Relaxed structures from a DFT study of an In vacancy near the interface of Al2O3 on As-terminated In0.5Ga0.5As(001)

They can include metastable forms and reference structures, such as a clean host or a free molecule. Learned potentials proposed many of the starting structures, and made any amorphous part.

A periodic cell (Al58As56Ga24H4In23O81, charge +2, net moment 1 μB), relaxed in r2SCAN:
246
Lattice="11.849 0 0 0 11.7451 0 -0.5169 -0.4714 31.2563" pbc="T T T"
As 0.862 0.76 0.189
As 4.139 4.748 0.219
As 8.017 2.035 0.26
As 8.053 7.724 0.268
As 10.633 4.842 0.434
H 5.231 5.791 0.411
As 0.638 6.519 0.468
As 9.549 9.67 0.63
As 3.365 9.446 0.724
In 11.781 2.74 1.564
In 5.798 2.997 1.592
In 5.721 8.735 1.564
Ga 2.57 11.595 1.608
Ga 8.495 11.699 1.72
Ga 2.589 5.761 1.873
Ga 8.985 5.958 1.868
In 11.672 8.649 1.862
As 4.176 1.356 2.958
As 7.412 4.418 3.118
As 10.105 1.275 3.157
As 4.119 7.236 3.202
As 7.194 10.19 3.204
As 1.364 4.153 3.288
As 1.242 10.297 3.362
As 10.143 7.305 3.5
Ga 3.2 3.109 4.348
Ga 8.727 2.838 4.588
In 5.672 -0.019 4.662
In 5.75 5.789 4.664
Ga 2.716 8.71 4.686
Ga 8.649 8.786 4.694
As 11.579 0.047 4.793
In 11.686 5.675 4.82
As 7.362 1.377 6.076
As 7.324 7.272 6.148
As 4.086 10.22 6.122
As 10.103 10.264 6.063
As 10.067 4.177 6.182
As 4.23 4.252 6.195
As 1.457 7.199 6.168
In -0.048 2.555 7.42
Ga 8.723 -0.065 7.588
In 5.827 2.768 7.649
Ga 2.786 5.718 7.62
Ga 8.693 5.748 7.595
In 5.713 8.713 7.634
In 11.68 8.7 7.57
Ga 2.984 11.378 7.945
As 10.106 1.341 9.038
As 1.412 4.184 8.971
As 10.061 7.231 9.034
As 7.371 10.181 9.033
As 4.194 1.346 9.138
As 7.346 4.314 9.098
As 4.145 7.178 9.059
As 1.373 10.09 9.176
Ga 8.75 2.832 10.504
In 11.636 5.668 10.465
Ga 8.704 8.705 10.546
In 5.823 -0.155 10.628
In 11.632 -0.105 10.6
Ga 2.766 2.827 10.553
In 5.712 5.745 10.596
Ga 2.789 8.566 10.592
As 1.399 1.388 11.999
As 7.406 1.416 12.011
As 10.098 4.215 12.017
As 1.357 7.111 11.981
As 7.324 7.234 11.999
As 4.204 10.04 11.976
As 10.074 10.146 12.044
As 4.137 4.236 12.052
Ga 2.812 -0.165 13.298
Ga 8.674 5.707 13.396
Ga 8.773 -0.026 13.494
Ga 2.678 5.648 13.491
In -0.182 8.626 13.499
In -0.164 2.798 13.609
In 5.809 2.831 13.563
In 5.77 8.637 13.612
As 4.149 1.236 14.78
As 1.435 10.236 14.785
As 4.014 7.105 14.912
As 9.977 7.129 14.868
As 7.418 10.277 14.893
As 7.33 4.418 15.042
As 10.131 1.341 15.139
As 1.391 4.244 15.142
Ga 8.785 8.774 16.311
Ga 2.857 8.851 16.252
In 5.626 -0.203 16.385
Ga 2.788 2.514 16.405
Ga 8.7 2.93 16.475
In 11.528 5.78 16.497
In -0.08 -0.242 16.601
In 5.519 5.715 16.574
As 0.767 7.973 17.485
As 6.589 7.964 17.502
H 8.425 0.327 17.737
As 4.557 3.517 17.741
As 2.131 0.567 17.77
As 7.317 1.365 17.769
As 4.661 9.584 17.844
As 10.649 9.461 17.91
As 9.985 4.502 18.242
H 1.102 7.697 18.937
Al 3.009 3.954 19.439
O 9.609 -0.25 19.733
O 1.404 4.664 19.751
O 6.871 5.899 19.821
Al -0.165 3.743 19.862
Al 6.914 7.846 19.907
O -0.003 1.956 19.952
Al 8.626 5.711 19.971
Al 1.573 1.051 20.071
Al 7.457 1.748 20.204
O 6.934 9.621 20.177
O 4.525 0.346 20.31
O 8.771 7.486 20.395
Al 10.4 1.048 20.49
O 9.13 2.334 20.515
Al 8.334 10.667 20.511
O 2.747 2.491 20.629
O 3.818 5.161 20.56
Al 5.636 10.827 20.647
O 6.081 2.795 20.71
Al 4.49 1.953 20.776
Al 5.469 5.751 20.878
O 7.134 0.168 20.963
Al 2.126 5.84 21.046
O 5.451 7.519 21.089
O 1.148 -0.123 21.275
O 2.632 7.514 21.426
O 11.145 3.859 21.59
O 8.737 4.959 21.599
O 0.381 6.39 21.606
Al 9.846 8.242 21.659
O -0.305 8.892 21.849
O 9.127 9.867 21.877
Al 9.331 3.323 22.009
Al 4.142 8.316 22.022
O 4.735 10.035 22.026
O 10.497 0.74 22.272
O 6.234 5.133 22.408
Al 1.076 7.848 22.405
Al 0.659 10.4 22.365
O 4.402 2.648 22.508
Al 6.17 3.333 22.463
O 1.98 4.758 22.505
O 7.786 2.553 22.639
Al 0.178 4.988 22.631
Al 2.707 3.198 22.762
Al 7.918 5.9 22.918
O 9.282 7.16 22.987
O 1.932 9.393 23.047
Al 9.74 10.854 23.207
Al 11.405 1.843 23.337
O 1.24 2.405 23.321
Al 4.791 10.972 23.587
O 5.891 0.74 23.75
O 10.092 2.998 23.671
O 4.103 7.719 23.734
O 11.415 10.737 23.813
O 8.476 0.019 24.008
Al 7.476 1.474 24.005
O 3.533 0.51 24.13
O 1.227 7.29 24.113
O 7.089 7.061 24.241
O 6.107 3.151 24.317
O 11.443 5.163 24.324
Al 4.637 1.934 24.436
O 8.306 4.854 24.382
O 6.133 10 24.378
O 9.061 9.434 24.537
O 3.221 3.294 24.627
Al 8.81 7.714 24.623
Al 2.58 8.561 24.571
Al 5.398 7.194 24.803
Al 9.949 4.295 24.89
O 3.765 9.965 24.865
O -0.06 1.408 25.033
Al 7.719 10.445 24.96
Al 6.676 4.628 25.107
Al 1.516 2.385 25.218
O 5.117 5.485 25.282
Al 0.818 6.059 25.34
Al -0.135 -0.292 25.393
Al 3.013 -0.305 25.679
O 7.908 1.659 25.803
Al 3.608 4.613 25.808
O 1.347 10.735 25.948
O 2.482 5.897 25.959
O 9.574 6.956 25.96
Al 5.318 9.853 25.996
O 0.981 3.688 26.248
O 2.45 1.296 26.294
O 4.947 1.945 26.269
O 5.326 8.098 26.346
O 2.231 8.431 26.337
O 9.861 3.455 26.44
O 10.314 0.013 26.482
Al 9.548 1.656 26.573
O 7.108 10.272 26.602
Al 6.566 2.315 26.756
O 6.818 4.08 26.756
O 4.396 11.087 26.91
O 0.302 6.67 26.953
Al 10.589 7.535 27.239
O 11.148 9.228 27.275
Al 1.137 9.544 27.349
Al 3.512 2.025 27.529
O 3.531 3.844 27.451
Al 2.166 6.981 27.479
Al 1.096 3.64 27.985
Al 10.623 10.804 27.985
Al 5.205 7.621 28.077
Al 9.688 3.701 28.274
Al 6.752 4.83 28.348
O 3.836 6.522 28.27
Al 7.681 10.02 28.262
O 9.387 1.92 28.354
O 6.907 2.016 28.435
O 6.584 6.565 28.437
O 8.37 8.461 28.397
O 0.462 11.111 28.389
O 1.854 2.126 28.627
O 11.342 4.104 28.685
O 1.697 5.26 28.719
O 1.77 8.433 28.684
O 9.054 11.099 28.731
Al 4.743 11.202 28.669
O 8.46 4.895 28.771
O 10.32 6.757 28.837
O 4.45 1.328 28.914
O 4.681 9.139 28.862
Al 3.615 4.879 28.966
O 6.542 11.171 29.03
Al 8.421 6.844 29.079
Al 8.025 0.803 29.187
O 5.424 4.085 29.235
O 2.967 11.039 29.23
Al 1.546 0.46 29.333
Al -0.074 5.749 29.279
Al 3.024 9.279 29.628
Al 5.671 2.345 29.683
H 9.411 9.429 30.451

A periodic cell (Al58As56Ga24H4In23O81, net moment 1 μB), relaxed in r2SCAN:
246
Lattice="11.849 0 0 0 11.7451 0 -0.5169 -0.4714 31.2563" pbc="T T T"
As 7.941 2.375 0.119
As 4.143 4.699 0.201
As 0.917 0.715 0.289
As 8.106 7.679 0.259
As 10.643 4.889 0.391
H 5.264 5.706 0.407
As 0.686 6.572 0.539
As 9.515 9.73 0.59
As 3.472 9.397 0.716
In 0.239 2.939 1.345
In 5.785 2.854 1.611
In 5.853 8.75 1.609
Ga 2.681 11.509 1.692
Ga 2.652 5.728 1.895
Ga 8.955 5.916 1.883
In 11.549 8.667 1.901
Ga 9.052 0.362 2.011
As 4.195 1.255 3.043
As 7.371 4.379 3.099
As 4.199 7.191 3.192
As 7.452 10.204 3.151
As 1.47 4.102 3.33
As 1.358 10.133 3.388
As 10.141 7.221 3.538
Ga 8.77 2.763 4.475
Ga 2.882 2.625 4.646
In 5.781 11.549 4.617
As 11.658 11.643 4.609
In 5.743 5.697 4.696
Ga 2.835 8.598 4.723
Ga 8.688 8.758 4.731
In 11.721 5.601 4.801
As 7.396 1.322 6.046
As 1.409 1.123 6.101
As 4.196 10.1 6.139
As 10.252 10.206 6.126
As 4.194 4.124 6.152
As 10.03 4.166 6.151
As 1.502 7.109 6.173
As 7.357 7.203 6.167
Ga 8.775 -0.088 7.544
In 5.827 2.712 7.628
In 11.678 2.707 7.561
Ga 2.845 5.629 7.605
Ga 8.725 5.718 7.607
In -0.089 8.611 7.621
Ga 2.825 11.485 7.639
In 5.772 8.644 7.653
As 1.441 4.183 9.032
As 7.427 10.152 9.026
As 4.178 1.258 9.077
As 10.106 1.29 9.085
As 7.368 4.252 9.087
As 4.173 7.122 9.067
As 10.091 7.188 9.072
As 1.465 10.073 9.131
Ga 2.815 2.752 10.521
Ga 8.754 2.788 10.518
In 11.669 5.654 10.509
Ga 8.74 8.685 10.545
In 5.744 5.689 10.579
Ga 2.822 8.56 10.558
In -0.151 11.569 10.561
In 5.821 11.566 10.559
As 1.423 1.349 11.993
As 7.396 1.371 12.007
As 4.151 4.196 12.046
As 10.111 4.183 12.034
As 1.396 7.114 11.993
As 7.344 7.202 11.99
As 4.238 10.018 11.972
As 10.108 10.132 12.046
Ga 2.839 -0.192 13.291
Ga 8.691 5.686 13.391
Ga 8.789 -0.044 13.477
Ga 2.702 5.626 13.478
In -0.155 8.612 13.496
In -0.141 2.762 13.598
In 5.822 2.804 13.55
In 5.792 8.61 13.592
As 4.162 1.22 14.789
As 1.456 10.222 14.794
As 4.035 7.084 14.915
As 9.993 7.116 14.864
As 7.441 10.253 14.887
As 7.339 4.398 15.04
As 10.143 1.321 15.143
As 1.408 4.22 15.14
Ga 2.876 8.832 16.247
Ga 8.809 8.761 16.308
In 5.65 -0.224 16.37
Ga 2.8 2.494 16.411
Ga 8.71 2.915 16.464
In 11.543 5.764 16.48
In 5.542 5.702 16.573
In -0.065 11.488 16.6
As 0.779 7.955 17.488
As 6.601 7.963 17.503
H 8.431 0.327 17.758
As 2.13 0.563 17.79
As 7.322 1.363 17.775
As 4.557 3.513 17.763
As 4.671 9.58 17.845
As 10.665 9.445 17.916
As 9.976 4.519 18.238
H 1.108 7.671 18.94
Al 2.997 3.986 19.433
O 9.62 -0.234 19.744
O 1.394 4.698 19.744
O 6.865 5.927 19.826
Al -0.176 3.775 19.858
Al 6.91 7.877 19.905
O -0.01 1.988 19.958
Al 8.622 5.737 19.962
Al 1.564 1.082 20.075
Al 7.46 1.773 20.205
O 6.933 9.652 20.181
O 4.535 0.384 20.313
O 8.767 7.512 20.395
Al 10.403 1.068 20.503
O 9.133 2.353 20.524
O 3.809 5.203 20.547
Al 8.337 10.693 20.518
O 2.733 2.524 20.624
O 6.089 2.825 20.708
Al 5.64 10.864 20.657
Al 4.486 2.001 20.75
Al 5.461 5.786 20.876
O 7.142 0.196 20.973
Al 2.117 5.881 21.033
O 5.445 7.554 21.09
O 1.135 -0.085 21.287
O 2.627 7.557 21.412
O 11.135 3.906 21.579
O 8.731 4.988 21.591
O 0.375 6.431 21.597
Al 9.84 8.266 21.658
O -0.315 8.929 21.847
O 9.117 9.886 21.885
Al 9.331 3.356 22.011
Al 4.134 8.357 22.02
O 4.735 10.074 22.032
O 10.498 0.753 22.282
O 6.228 5.165 22.402
Al 1.074 7.892 22.393
Al 0.639 10.441 22.378
O 4.391 2.696 22.489
Al 6.164 3.363 22.46
O 1.976 4.803 22.491
O 7.784 2.586 22.638
Al 0.174 5.025 22.624
Al 2.695 3.24 22.754
Al 7.916 5.926 22.909
O 9.262 7.196 22.99
O 1.927 9.439 23.039
Al 9.721 10.85 23.235
Al 11.402 1.863 23.339
O 1.221 2.459 23.304
Al 4.778 11.017 23.597
O 5.875 0.791 23.734
O 10.097 3.027 23.666
O 4.089 7.763 23.727
O 11.397 10.743 23.836
O 8.457 0.033 24.008
Al 7.473 1.496 23.992
O 3.519 0.554 24.13
O 1.219 7.34 24.092
O 6.091 3.204 24.305
O 11.429 5.208 24.31
O 7.068 7.067 24.254
Al 4.619 1.986 24.428
O 8.31 4.881 24.363
O 6.118 10.056 24.397
O 9.036 9.456 24.542
O 3.197 3.335 24.612
Al 8.791 7.732 24.637
Al 2.566 8.608 24.576
Al 5.368 7.224 24.806
Al 9.948 4.32 24.895
O 3.75 10.01 24.869
O -0.039 1.415 25.013
Al 7.705 10.476 24.989
Al 6.662 4.692 25.082
Al 1.505 2.419 25.216
O 5.083 5.518 25.271
Al 0.794 6.125 25.323
Al -0.151 -0.267 25.415
Al 3.003 -0.258 25.691
O 7.896 1.705 25.769
Al 3.574 4.647 25.81
O 2.45 5.932 25.942
O 9.56 6.987 25.971
Al 5.303 9.894 26.018
O 1.339 10.775 25.966
O 4.914 2.021 26.247
O 0.947 3.712 26.239
O 2.438 1.339 26.299
O 5.301 8.135 26.332
O 2.22 8.468 26.337
O 9.85 3.483 26.442
O 10.297 0.062 26.492
Al 9.505 1.695 26.606
O 7.096 10.289 26.625
Al 6.544 2.38 26.704
O 6.823 4.142 26.722
O 0.281 6.75 26.904
O 4.39 11.149 26.911
Al 10.568 7.577 27.263
O 11.131 9.279 27.277
Al 1.121 9.578 27.362
Al 3.491 2.066 27.546
O 3.448 3.881 27.451
Al 2.123 7.007 27.489
Al 1.095 3.692 27.977
Al 10.596 10.847 28.009
Al 5.179 7.656 28.066
O 3.813 6.556 28.248
O 6.874 2.008 28.342
Al 9.68 3.738 28.295
Al 6.75 4.906 28.311
Al 7.678 10.04 28.296
O 9.366 1.966 28.372
O 6.58 6.636 28.407
O 8.417 8.489 28.373
O 0.435 11.156 28.414
O 1.819 2.155 28.641
O 11.341 4.128 28.692
O 8.457 4.954 28.735
O 1.66 5.333 28.709
O 1.76 8.482 28.688
O 9.026 11.15 28.74
Al 4.735 11.272 28.681
O 4.667 9.18 28.826
O 4.447 1.393 28.914
O 10.344 6.781 28.857
Al 3.61 4.92 28.975
O 5.395 4.162 29.14
Al 8.435 6.885 29.107
O 6.521 11.184 29.05
Al 7.959 0.84 29.218
O 2.958 11.083 29.237
Al 1.527 0.49 29.364
Al -0.098 5.75 29.384
Al 3.032 9.313 29.633
Al 5.706 2.442 29.651
H 9.706 9.172 30.502

A periodic cell (Al58As56Ga24H4In23O81, charge -2, net moment 1 μB), relaxed in r2SCAN:
246
Lattice="11.849 0 0 0 11.7451 0 -0.5169 -0.4714 31.2563" pbc="T T T"
As 7.94 2.46 0.068
As 0.975 0.713 0.189
As 4.161 4.653 0.192
As 8.111 7.647 0.235
As 10.674 4.801 0.405
H 5.288 5.653 0.401
As 9.524 9.707 0.397
As 0.67 6.526 0.572
As 3.556 9.43 0.712
In 11.72 2.637 1.556
In 5.861 2.745 1.647
Ga 2.691 11.542 1.6
In 5.924 8.805 1.678
Ga 8.968 5.849 1.839
Ga 2.649 5.687 1.875
In 11.449 8.653 1.85
As 4.179 1.228 3.061
As 7.598 10.276 3.119
Ga 10.112 1.356 3.207
As 1.429 4.033 3.235
As 7.366 4.342 3.154
As 4.18 7.202 3.169
As 1.318 10.114 3.286
As 10.104 7.182 3.527
Ga 2.842 2.642 4.622
Ga 8.654 2.717 4.63
In 5.8 11.474 4.557
As 11.586 11.54 4.604
In 11.726 5.544 4.722
In 5.701 5.694 4.66
Ga 2.788 8.596 4.684
Ga 8.593 8.698 4.687
As 1.385 1.131 6.088
As 7.257 1.293 6.133
As 1.448 7.1 6.146
As 4.159 10.097 6.117
As 10.148 10.151 6.119
As 4.154 4.138 6.15
As 10.012 4.182 6.164
As 7.31 7.171 6.181
Ga 8.719 -0.093 7.545
In 11.657 2.7 7.539
Ga 2.801 5.637 7.58
Ga 8.701 5.712 7.602
In 5.726 8.639 7.626
In 11.721 8.609 7.594
Ga 2.8 11.502 7.612
In 5.735 2.725 7.665
As 1.41 4.181 9.034
As 7.384 10.134 9.035
As 4.122 1.255 9.116
As 10.079 1.285 9.078
As 7.337 4.246 9.096
As 4.136 7.119 9.065
As 10.06 7.188 9.074
As 1.442 10.064 9.113
Ga 2.769 2.755 10.532
Ga 8.726 2.78 10.509
In 11.64 5.652 10.494
Ga 2.79 8.558 10.545
Ga 8.71 8.679 10.539
In -0.174 11.558 10.536
In 5.714 5.689 10.568
In 5.794 11.568 10.554
As 1.382 1.339 12.001
As 7.378 1.363 12.012
As 10.085 4.179 12.033
As 1.369 7.106 11.993
As 7.313 7.197 11.996
As 4.207 10.017 11.972
As 10.085 10.129 12.041
As 4.123 4.199 12.054
Ga 2.811 -0.195 13.288
Ga 8.664 5.68 13.384
Ga 8.779 -0.046 13.47
In 5.802 2.803 13.537
Ga 2.679 5.627 13.478
In -0.179 8.609 13.481
In -0.172 2.759 13.596
In 5.764 8.613 13.584
As 4.147 1.216 14.785
As 1.432 10.211 14.796
As 4.009 7.088 14.92
As 9.972 7.112 14.86
As 7.425 10.251 14.884
As 7.322 4.391 15.041
As 1.389 4.212 15.142
As 10.122 1.318 15.152
Ga 2.859 8.836 16.254
Ga 8.79 8.756 16.301
In 5.639 -0.226 16.366
Ga 2.787 2.488 16.407
Ga 8.701 2.916 16.465
In 11.528 5.764 16.471
In 5.528 5.703 16.556
In -0.083 11.484 16.593
As 0.758 7.954 17.494
As 6.584 7.962 17.503
As 4.553 3.515 17.749
H 8.421 0.326 17.756
As 2.116 0.55 17.78
As 7.312 1.362 17.779
As 10.645 9.442 17.915
As 4.661 9.582 17.853
As 9.975 4.527 18.248
H 1.076 7.655 18.947
Al 3.001 3.986 19.421
O 9.632 -0.218 19.741
O 1.401 4.706 19.738
O 6.874 5.929 19.821
Al -0.173 3.789 19.858
Al 6.916 7.879 19.898
O -0.004 2.002 19.952
Al 8.63 5.74 19.963
Al 1.566 1.089 20.057
Al 7.469 1.776 20.207
O 6.949 9.656 20.172
O 4.551 0.386 20.31
O 8.773 7.516 20.39
Al 10.414 1.082 20.505
O 9.141 2.363 20.525
O 3.815 5.206 20.535
Al 8.353 10.698 20.51
O 2.74 2.516 20.572
Al 4.485 2.004 20.739
O 6.094 2.823 20.703
Al 5.655 10.866 20.651
Al 5.466 5.79 20.867
O 7.157 0.196 20.972
Al 2.125 5.884 21.023
O 5.451 7.558 21.079
O 1.137 -0.078 21.272
O 2.637 7.56 21.393
O 11.143 3.918 21.58
O 8.735 4.993 21.592
O 0.384 6.436 21.59
Al 9.853 8.268 21.65
O -0.301 8.935 21.831
O 9.133 9.889 21.873
Al 9.341 3.365 22.017
Al 4.14 8.362 22.012
O 4.753 10.074 22.025
O 10.51 0.768 22.281
O 6.231 5.167 22.389
Al 1.089 7.902 22.376
Al 0.653 10.448 22.37
O 4.381 2.709 22.469
Al 6.165 3.364 22.452
O 1.986 4.815 22.487
O 7.792 2.591 22.631
Al 0.182 5.035 22.626
Al 2.707 3.265 22.798
Al 7.919 5.931 22.91
O 9.278 7.197 22.979
O 1.95 9.446 23.014
Al 9.734 10.846 23.232
Al 11.409 1.872 23.347
O 1.228 2.473 23.304
Al 4.798 11.018 23.591
O 5.885 0.8 23.705
O 10.108 3.041 23.671
O 4.098 7.757 23.711
O 11.409 10.741 23.823
O 8.468 0.031 23.993
Al 7.484 1.494 23.981
O 3.536 0.551 24.117
O 1.224 7.362 24.075
O 7.079 7.085 24.225
O 6.088 3.206 24.284
O 11.437 5.22 24.306
Al 4.63 1.983 24.427
O 8.309 4.884 24.361
O 6.144 10.073 24.391
O 9.057 9.456 24.526
O 3.211 3.34 24.614
Al 8.809 7.732 24.629
Al 2.576 8.618 24.575
Al 5.379 7.218 24.789
Al 9.955 4.333 24.914
O 3.774 10.005 24.85
O -0.02 1.398 25.003
Al 7.731 10.476 24.993
Al 6.667 4.672 25.085
Al 1.51 2.406 25.228
O 5.094 5.514 25.261
Al 0.788 6.163 25.315
Al -0.138 -0.282 25.416
Al 3.027 -0.266 25.681
O 7.9 1.699 25.752
Al 3.578 4.656 25.818
O 2.44 5.928 25.921
O 9.586 6.97 25.944
O 1.366 10.75 25.915
Al 5.333 9.884 26.013
O 4.924 2.024 26.233
O 0.945 3.694 26.238
O 2.46 1.327 26.286
O 5.313 8.127 26.308
O 2.244 8.46 26.332
O 9.851 3.475 26.447
O 10.298 0.057 26.475
Al 9.502 1.689 26.617
O 7.126 10.257 26.621
Al 6.553 2.359 26.708
O 6.835 4.121 26.714
O 0.277 6.783 26.881
O 4.43 11.151 26.883
Al 10.546 7.584 27.28
O 11.144 9.283 27.267
O 3.448 3.884 27.442
Al 1.14 9.577 27.353
Al 2.107 6.994 27.503
Al 3.495 2.068 27.553
Al 1.108 3.694 27.976
Al 5.179 7.639 28.046
Al 10.623 10.853 28.009
O 3.814 6.54 28.225
O 6.888 1.956 28.323
Al 9.691 3.714 28.329
Al 6.764 4.906 28.3
O 8.486 8.44 28.292
Al 7.722 9.996 28.296
O 0.478 11.174 28.335
O 9.381 1.945 28.375
O 6.589 6.634 28.365
O 1.853 2.157 28.61
O 11.357 4.101 28.694
O 8.468 4.944 28.715
O 1.651 5.347 28.693
O 1.773 8.483 28.682
O 9.048 11.128 28.732
Al 4.764 11.266 28.663
O 4.681 9.164 28.793
O 4.474 1.386 28.897
O 10.364 6.745 28.855
Al 3.624 4.913 28.988
O 6.546 11.138 29.04
O 5.402 4.158 29.098
Al 8.46 6.863 29.123
Al 7.956 0.801 29.25
O 2.988 11.066 29.174
Al 1.567 0.486 29.343
Al -0.11 5.707 29.442
Al 5.734 2.453 29.647
Al 3.054 9.311 29.625
H 9.864 8.822 30.452

A periodic cell (Al58As56Ga24H4In23O81, charge +3), relaxed in HSE06:
246
Lattice="11.849 0 0 0 11.7451 0 -0.5169 -0.4714 31.2563" pbc="T T T"
As 7.943 1.971 0.242
As 4.182 4.769 0.217
As 0.896 0.777 0.254
As 10.695 4.963 0.307
As 0.71 6.628 0.324
As 8.04 7.664 0.254
H 5.272 5.815 0.393
As 9.531 9.6 0.529
As 3.384 9.419 0.725
Ga 8.003 11.443 1.193
In 0.331 3.046 1.251
In 5.733 8.699 1.591
Ga 2.662 11.587 1.643
In 5.711 3.019 1.672
Ga 2.61 5.812 1.843
In 11.754 8.684 1.829
Ga 9.066 5.982 1.856
As 4.139 1.374 3.003
As 7.426 4.458 3.083
As 4.16 7.225 3.201
As 7.251 10.227 3.171
As 1.44 4.199 3.297
As 1.369 10.253 3.387
As 10.208 7.362 3.457
In 5.661 -0.028 4.616
As 11.655 0.003 4.597
Ga 2.851 2.747 4.655
In 5.739 5.789 4.712
Ga 2.827 8.69 4.738
Ga 8.779 8.851 4.728
In 11.741 5.734 4.764
Ga 8.415 3.214 4.945
As 1.398 1.205 6.081
As 7.349 1.367 6.085
As 7.37 7.324 6.125
As 4.198 10.185 6.144
As 10.283 10.317 6.114
As 4.207 4.203 6.15
As 10.108 4.344 6.236
As 1.503 7.197 6.18
Ga 8.808 -0.026 7.602
In 11.711 2.757 7.622
Ga 2.856 5.713 7.621
In -0.081 8.692 7.647
In 5.786 2.807 7.702
Ga 8.705 5.865 7.67
In 5.784 8.733 7.667
Ga 2.814 11.565 7.656
As 1.452 4.271 9.042
As 7.428 10.228 9.036
As 4.169 1.316 9.098
As 10.112 1.373 9.111
As 7.359 4.348 9.095
As 4.19 7.204 9.06
As 10.106 7.288 9.097
As 1.459 10.157 9.139
In 11.672 5.726 10.543
In -0.15 -0.11 10.604
In 5.822 -0.113 10.597
Ga 2.815 2.828 10.556
Ga 8.745 2.873 10.553
In 5.733 5.773 10.616
Ga 2.828 8.632 10.574
Ga 8.74 8.765 10.591
As 1.423 1.416 12.007
As 7.393 1.437 12.019
As 10.119 4.251 12.045
As 1.401 7.187 11.999
As 7.343 7.269 12.007
As 4.25 10.073 11.982
As 4.161 4.262 12.062
As 10.117 10.194 12.072
Ga 2.844 -0.138 13.304
Ga 8.688 5.745 13.419
Ga 8.788 0.014 13.509
Ga 2.702 5.691 13.501
In -0.149 8.664 13.532
In -0.142 2.821 13.622
In 5.822 2.86 13.581
In 5.79 8.662 13.626
As 4.164 1.269 14.798
As 1.469 10.271 14.807
As 4.043 7.138 14.934
As 10.004 7.162 14.885
As 7.432 10.299 14.903
As 10.153 1.371 15.149
As 1.404 4.281 15.145
As 7.339 4.447 15.055
Ga 8.809 8.807 16.325
Ga 2.874 8.877 16.281
In 5.641 -0.178 16.384
Ga 2.792 2.55 16.414
Ga 8.722 2.962 16.483
In 11.545 5.806 16.511
In -0.053 -0.21 16.602
In 5.53 5.734 16.591
As 0.773 8.004 17.489
As 6.6 7.986 17.508
H 8.444 0.346 17.721
As 2.156 0.59 17.779
As 7.334 1.381 17.752
As 4.574 3.523 17.76
As 10.677 9.5 17.912
As 4.702 9.613 17.859
As 10.003 4.505 18.243
H 1.11 7.731 18.939
Al 3.003 3.944 19.45
O 9.571 -0.264 19.737
O 1.398 4.642 19.768
O 6.865 5.89 19.831
Al -0.166 3.713 19.874
Al 6.901 7.828 19.914
O -0.012 1.924 19.962
Al 8.623 5.703 19.967
Al 1.564 1.018 20.085
Al 7.448 1.728 20.184
O 6.915 9.594 20.206
O 4.479 0.326 20.321
O 8.764 7.473 20.392
Al 10.381 1.025 20.485
O 9.12 2.315 20.509
Al 8.3 10.655 20.518
O 3.808 5.144 20.579
Al 5.591 10.796 20.613
O 2.739 2.486 20.685
O 6.077 2.776 20.704
Al 4.492 1.934 20.768
O 7.09 0.152 20.931
Al 5.462 5.73 20.881
Al 2.114 5.817 21.066
O 5.433 7.493 21.099
O 1.13 -0.163 21.28
O 2.606 7.49 21.451
O 11.146 3.821 21.604
O 8.737 4.936 21.59
O 0.37 6.351 21.633
Al 9.818 8.232 21.659
O -0.331 8.851 21.871
O 9.115 9.862 21.877
Al 9.323 3.298 22
Al 4.122 8.289 22.024
O 4.699 10.011 22.015
O 10.484 0.717 22.268
O 6.234 5.105 22.411
Al 1.045 7.803 22.442
Al 0.634 10.361 22.364
O 4.415 2.614 22.512
Al 6.169 3.305 22.455
O 1.979 4.728 22.516
O 7.778 2.525 22.632
Al 0.184 4.946 22.649
Al 2.701 3.152 22.684
Al 7.915 5.866 22.903
O 9.236 7.148 22.977
O 1.885 9.35 23.076
Al 9.731 10.854 23.196
Al 11.405 1.828 23.31
O 1.239 2.385 23.296
Al 4.769 10.947 23.572
O 10.079 2.963 23.661
O 4.08 7.702 23.741
O 5.883 0.708 23.765
O 11.398 10.725 23.816
O 8.456 -0.007 24.004
Al 7.465 1.453 23.997
O 3.523 0.485 24.121
O 1.201 7.235 24.158
O 6.111 3.128 24.319
O 11.437 5.122 24.343
O 7.069 6.998 24.276
Al 4.626 1.914 24.414
O 8.307 4.829 24.367
O 6.097 9.958 24.363
O 9.023 9.407 24.538
O 3.214 3.268 24.609
Al 8.785 7.689 24.612
Al 2.554 8.526 24.573
Al 5.372 7.173 24.803
Al 9.936 4.257 24.866
O 3.733 9.943 24.867
Al 7.68 10.419 24.928
O -0.05 1.409 25.012
Al 6.658 4.64 25.067
Al 1.531 2.385 25.178
O 5.084 5.464 25.265
Al -0.13 -0.285 25.378
Al 0.809 5.984 25.393
Al 2.997 -0.317 25.666
O 7.913 1.646 25.79
Al 3.586 4.584 25.788
O 9.599 6.954 25.931
O 2.484 5.892 25.995
Al 5.286 9.834 25.98
O 1.331 10.737 25.976
O 1.017 3.706 26.218
O 2.439 1.289 26.275
O 4.943 1.917 26.252
O 5.301 8.082 26.346
O 2.182 8.414 26.335
O 9.861 3.437 26.424
O 10.336 0.025 26.483
Al 9.546 1.651 26.557
O 7.072 10.271 26.577
Al 6.56 2.323 26.702
O 6.804 4.085 26.721
O 4.369 11.067 26.905
O 0.286 6.598 27.083
Al 10.551 7.555 27.226
O 11.144 9.222 27.277
O 3.542 3.813 27.435
Al 1.127 9.537 27.358
Al 3.52 1.998 27.493
Al 2.216 6.992 27.48
Al 1.123 3.612 27.962
Al 10.62 10.805 27.97
Al 5.217 7.614 28.074
Al 9.696 3.703 28.247
Al 7.66 10.021 28.224
O 9.387 1.92 28.345
Al 6.748 4.806 28.316
O 3.85 6.518 28.286
O 6.903 2.015 28.392
O 6.581 6.54 28.425
O 8.32 8.455 28.38
O 0.446 11.08 28.434
O 1.842 2.092 28.618
O 11.358 4.121 28.613
Al 4.736 11.186 28.649
O 8.45 4.873 28.743
O 1.747 5.199 28.714
O 1.791 8.426 28.683
O 9.041 11.093 28.699
O 10.263 6.769 28.804
O 4.44 1.309 28.896
Al 3.619 4.856 28.94
O 4.694 9.133 28.861
Al -0.038 5.817 29.032
Al 8.394 6.826 29.042
O 6.537 11.172 29.016
Al 8.028 0.809 29.128
O 5.43 4.064 29.223
O 2.97 11.027 29.247
Al 1.546 0.437 29.331
Al 5.663 2.324 29.626
Al 3.042 9.267 29.631
H 9.398 9.274 30.34
